formula & method & remark & calculated Tauc optical gap [eV] & real part of the refractive index at 633 nm \\
\hline
silicon boron barium oxide glass (Si0.64B0.28Ba0.08O1.78) & r2SCAN with HSE06's shift & a learned potential made the glass & 7.03 & 1.509 \\